Computed values

Crystal & Symmetry & System & Method & Remark & Result \\
\hline
(110)-oriented GaCoMnNb surface & F$\bar{4}$3m & 6.2 Å thick & HSE06 & - & density of electronic states g(E) within roughly 0.2 eV on either side of the Fermi level 0.404 states/eV per atom; spin polarization near the Fermi level 24.61 %; highest spin moment of any atom 4.079 μ_B \\
SnPdSe$_{2}$ & - & thin (11$\bar{2}$0)-oriented layer, around 8 Å in thickness, indices relative to the ordered structure's axes, outermost Sn exchanged for Ge & HSE06 & - & density of electronic states g(E) within roughly 0.2 eV on either side of the Fermi level 0.389 states/eV per atom \\
PdLaMg & P$\bar{6}$2m & - & PBEsol & - & density of electronic states g(E) within roughly 0.4 eV on either side of the Fermi level 0.736 states/eV per atom \\
Pt$_{2}$IrB$_{2}$ & C2/m & - & r²SCAN & - & enthalpy of formation -0.20 eV per atom \\
Ti$_{2}$ZrN$_{2}$O$_{3}$ & C2/m & phosphorus replacing nitrogen (P$_\text{N}$) (next to 4 Ti), substitution level 1/12 & PBEsol+DMFT & - & maximum long-time d-shell magnetic moment in the paramagnetic phase 0.033 μ_B; max. instantaneous d moment 1.297 μ_B \\
(100)-oriented Mn$_{2}$PuSi$_{2}$ surface & I4/mmm & 5.7 Å thick & PBEsol+SOC & doubtful: the run may have ended in a false, metastable or unconverged electronic or spin state & net magnetization 1.48 μB per atom \\
Ni$_{3}$PtGe$_{4}$ & Pm & - & LDA & doubtful: it includes the strain energy of another functional's geometry & enthalpy of formation -0.41 eV per atom \\
Zr$_{4}$ScN & P$\bar{1}$ & neutral zirconium-site vacancy (V$_\text{Zr}$) (14-fold site), periodic cell with 36 atoms & r²SCAN & - & density of electronic states g(E) within roughly 0.4 eV on either side of the Fermi level 0.938 states/eV per atom \\